First-principles data

[DFT-r2SCAN] Y11Fe4Ga9 (Cmmm): mean Bader charge on yttrium atoms = 1.43 e, mean Bader charge on iron atoms = -1.09 e, mean Bader charge on gallium atoms = -1.26 e
[DFT-r2SCAN] VMnFeIr (F-43m, No. 216): V 3d PDOS per atom integrated over occupied states = 3.8, normalized first moment of the occupied V 3d projected density of states about E_F = -2.56 eV, Mn 3d PDOS per atom integrated over occupied states = 5.7, normalized first moment of the occupied Mn 3d projected density of states about E_F = -2.48 eV, Fe 3d PDOS per atom integrated over occupied states = 6.9, normalized first moment of the occupied Fe 3d projected density of states about E_F = -2.08 eV
[DFT-r2SCAN] K2BiNpO6 (Fm-3m, No. 225): potassium electric field gradient (V_zz) = 0.00 ×10²¹ V/m², bismuth electric field gradient (V_zz) = 0.00 ×10²¹ V/m², neptunium electric field gradient (V_zz) = 0.00 ×10²¹ V/m², oxygen electric field gradient (V_zz) = 5.96 ×10²¹ V/m², η of the EFG at O = 0.00, magnitude of the O quadrupole coupling constant = 3.69 MHz
[DFT-r2SCAN] K2Pd2US4 (C2/m, No. 12): PDOS(E_F) of palladium 4d orbitals per eV per atom of Pd = 0.33, PDOS(E_F) of uranium 6d orbitals per eV per atom of U = 0.060, PDOS(E_F) of uranium 5f orbitals per eV per atom of U = 0.39, PDOS(E_F) of sulfur 3p orbitals per eV per atom of S = 0.12
[r²SCAN+rVV10 shifted to the HSE06 gap] Cs3LaBr6 (C2/c, No. 15): index of refraction at 589 nm for light polarized 14° from the c-axis = 1.74, index of refraction for b-polarized light (589 nm) = 1.75, index of refraction at 589 nm along a principal axis tilted 23° from a = 1.76
[r²SCAN+rVV10] TlRuO4Cl (C2/m, No. 12), Ru-99 Moessbauer spectrometry: Ru isomer shift δ (vs. Ru metal) = 0.68 mm/s, Mössbauer quadrupole coupling of ruthenium = -1.14 mm/s, ruthenium electric field gradient (V_zz) = -14.7 ×10²¹ V/m², η of the EFG at Ru = 0.61
[DFT-r2SCAN] Mg3In2Sn6 (P-1): elastic tensor component C44 = 8.1 GPa, elastic tensor component C55 = 4.6 GPa, elastic tensor component C66 = 9.5 GPa, elastic tensor component C14 = 3.0 GPa, elastic tensor component C15 = -2.4 GPa, elastic tensor component C16 = 2.9 GPa
[DFT-r2SCAN] CaMnCoP2 (I-4m2, No. 119): magnitude of the Mn quadrupole coupling constant = 17.8 MHz, highest nuclear quadrupole resonance frequency of manganese = 5.35 MHz, cobalt electric field gradient (V_zz) = -0.68 ×10²¹ V/m², η of the EFG at Co = 0.00, magnitude of the Co quadrupole coupling constant = 6.93 MHz, highest nuclear quadrupole resonance frequency of cobalt = 1.48 MHz
[r²SCAN+U shifted to the HSE06 gap] double perovskite Bi2FeCrO6: theoretical excess of the optical onset over the energy gap = 0.08 eV, absorption threshold for vertical transitions at α = 10 μm⁻¹ = 3.01 eV, optical absorption coefficient for vertical transitions at a wavelength of 589 nm = 0.00 per μm, maximum theoretical PV efficiency for a 0.5-micrometer-thick absorber (direct absorption only) = 7.5 %
[r²SCAN + SOC] C10H6Cl2N2O2 (P21/c, No. 14): band gap E_g including spin-orbit coupling (r2SCAN) = 2.77 eV
[DFT-r2SCAN] Sr2Au5Ge (I4mm, No. 107): E_form = -0.5 eV/atom
[DFT-r2SCAN] Na2PuTiSe4 (P2/m, No. 10): minimum titanium–selenium bond distance d_min = 2.71 angstrom, minimum plutonium–selenium bond distance d_min = 2.85 angstrom, minimum sodium–selenium bond distance d_min = 2.92 angstrom
[DFT-r2SCAN] Ce3NpZr2N6 (C2/m): abs(m_spin) on Ce (SOC) = 0.34 Bohr magnetons, abs(m_spin) on Np (SOC) = 2.42 Bohr magnetons
[DFT-r2SCAN] YInSn (P3m1, No. 156): bare Drude plasma energy = 1.84 eV, lowest plasmon energy = 12.91 eV, total solar absorptance of an opaque surface = 46 %, daylight transmittance of a 10 nm film = 21 %, hyperbolic bandwidth = 0.00 eV, mean imaginary dielectric constant ε₂ due to interband transitions at wavelengths of 800 to 2500 nm = 37
[r²SCAN+rVV10] C22H32N8O10PtS4 (P-1): minimum platinum–sulfur bond distance d_min = 2.32 angstrom
[r²SCAN+U] Rb2LiTiF6 (Immm, No. 71): saturation magnetization = 0.083 T
[DFT-r2SCAN] Zr5Sn3Te (P63/mcm, No. 193), Sn-119 Moessbauer spectrometry: Sn isomer shift relative to CaSnO3 or SnO2 = 1.69 mm/s, nuclear quadrupole splitting of Sn = -0.81 mm/s, tin electric field gradient (V_zz) = 9.53 ×10²¹ V/m², η of the EFG at Sn = 0.41
[DFT-r2SCAN] Y2MgRhO6 (P21/c, No. 14): b-axis hole effective mass = 3.5 mₑ, hole mass 14° off the a-axis = 7.3 mₑ, effective mass of holes at 14° to the ab-plane normal = 24 mₑ
[r²SCAN+rVV10] Ga2SnSb (I-42d, No. 122), Sn-119 Moessbauer spectrometry: Sn isomer shift relative to CaSnO3 or SnO2 = 2.06 mm/s, nuclear quadrupole splitting of Sn = -0.41 mm/s, tin electric field gradient (V_zz) = 4.94 ×10²¹ V/m², η of the EFG at Sn = 0.00
[r²SCAN shifted to the HSE06 gap] Ag2CuRhF6 (P21/c, No. 14): refractive index at 589 nm for light polarized nearly perpendicular to the ab plane = 4.81, index of refraction at 589 nm along a principal axis tilted 6° from a = 4.80, index of refraction for b-polarized light (589 nm) = 4.88
[DFT-HSE06] Rb2NaRh3F12 (R-3m, No. 166): theoretical direct gap E_g^dir = 3.39 eV, theoretical band-gap energy (incl. SOC) = 3.23 eV, theoretical smallest same-k valence-to-conduction gap with SOC = 3.23 eV
[DFT-r2SCAN] Hf2GaGe3 (Amm2, No. 38): E_form = -0.5 eV/atom
[DFT-r2SCAN] Mg17Ga12 (I-43m, No. 217): mean Bader charge on magnesium atoms = 1.36 e, mean Bader charge on gallium atoms = -1.92 e
[r²SCAN + SOC] Na2Li3TlBr6 (C2/m, No. 12): VB spin splitting = 0.00 meV, k-linear spin-splitting coefficient of the valence band = 0.00 eV Å, CB spin splitting = 0.00 meV, CB spin-splitting coefficient α = 0.00 eV Å
[r²SCAN shifted to the HSE06 gap] RaBi2F12 (P1, No. 1): absorption threshold for vertical transitions at α = 1 μm⁻¹ = 4.87 eV, theoretical excess of the optical onset over the energy gap = 0.20 eV, absorption threshold for vertical transitions at α = 10 μm⁻¹ = 5.29 eV, optical absorption coefficient for vertical transitions at a wavelength of 589 nm = 0.00 per μm, maximum theoretical PV efficiency for a 0.5-micrometer-thick absorber (direct absorption only) = 0.0 %
[DFT-r2SCAN] Lu2WO6 (P2/c, No. 13): mean Bader charge on lutetium atoms = 2.26 e, mean Bader charge on tungsten atoms = 3.13 e, mean Bader charge on oxygen atoms = -1.27 e
[DFT-r2SCAN] CuZr4S8 (F-43m, No. 216): compression modulus = 66 GPa
[DFT-r2SCAN] TaCoSi (Pnma, No. 62): theoretical band-gap energy (incl. SOC) = 0.00 eV
[r²SCAN+rVV10] Li3Y2ScTe6 (C2/m, No. 12): electron band mass = 0.48 mₑ
[r²SCAN + SOC] LiAl(NH2)4 (P21/c, No. 14): VB spin splitting = 0.00 meV, k-linear spin-splitting coefficient of the valence band = 0.00 eV Å, CB spin splitting = 0.00 meV, CB spin-splitting coefficient α = 0.00 eV Å
[r²SCAN+rVV10] Cs2RbAgCl4 (Cmcm, No. 63): magnitude of the Rb quadrupole coupling constant = 6.95 MHz, highest nuclear quadrupole resonance frequency of rubidium = 3.53 MHz, silver electric field gradient (V_zz) = -1.27 ×10²¹ V/m², η of the EFG at Ag = 0.43
[DFT-r2SCAN] MgMn4S8 (F-43m): atomic volume = 19 A^3/atom